Computed values

With r2SCAN+SOC, we obtain for the Va_Rh× defect in YRhPt [No. 74] (cell size N_atoms = 36) a N(E) within ~0.4 eV of EF of 0.697 states/eV per atom. With r2SCAN-L, we obtain for the Cd_Mg defect (site 1 of 3) in Mg₃Zr₂Ga₃ [No. 47] (1-in-12 replacement) a N(E) within ~0.4 eV of EF of 0.343 states/eV per atom. Calculations on the Ni_Ti defect (14-fold site) in ω-titanium (1-in-36 replacement) with DFT (r2SCAN) yield a N(E) within ~0.4 eV of EF of 1.057 states/eV per atom. Calculations on Lu₃Ru₂Ni [No. 123] with HISS yield a N(E) within ~0.4 eV of EF of 0.353 states/eV per atom. Calculations on K substituting for Sr in SrAgSi [P63/mmc] (1 in 8) with hybrid DFT (HSE06) yield a N(E) within ~0.4 eV of EF of 0.602 states/eV per atom. With HISS, we obtain for a vanadium dopant on a Ti site in Ti₂Rh₄Ni₂B [No. 139] (1-in-8 replacement) a N(E) within ~0.4 eV of EF of 0.385 states/eV per atom. Calculations on a neutral N vacancy (next to 2 Ni) in Ca2CoNiN2 [Pmmm] (24-atom cell) with DFT (PBEsol) (remark: doubtful: the cells may be in different spin or electronic states, so their differences needn't come from the stated change) yield a N(E) within ~0.4 eV of EF of 0.613 states/eV per atom. With DFT (PBEsol), we obtain for the Cu_Pd defect (site 4 of 4) in YTi₂Pd₉ [No. 123] (1-in-18 replacement) a N(E) within ~0.4 eV of EF of 0.258 states/eV per atom. With DFT (r2SCAN), we obtain for a neutral Zr interstitial in ZrGaAl2 [P4/mmm] (32-atom cell) a N(E) within ~0.4 eV of EF of 0.418 states/eV per atom. Calculations on the Y_Mg× defect in Mg₃Y₃PtSi₂ [No. 189] (cell size N_atoms = 27) with rev-vdW-DF2 yield a N(E) within ~0.4 eV of EF of 0.400 states/eV per atom. With rVV10, we obtain for the Va_Hf× defect (site 3 of 4) in Hf₄VS₉Te [No. 156] (cell size N_atoms = 45) a N(E) within ~0.4 eV of EF of 0.250 states/eV per atom, a spin polarization around the Fermi energy of 52.50 %, a net spin magnetization integrated over the cell of 3.451 μ_B and a largest atomic spin magnetic moment of 1.240 μ_B. Calculations on the Sb_Os× defect in BaOs₄Sb₁₂ [No. 204] (cell size N_atoms = 34) with DFT (PBEsol) yield a N(E) within ~0.4 eV of EF of 0.269 states/eV per atom.